ordered Ba1.5Sr0.5BeAs2 [Cm] | WC (remark: doubtful: it includes the strain energy of another functional's geometry) | Sr2BeAs2–Ba2BeAs2 mixing energy (Cmc21 endmembers as reference): 7.721 meV/atom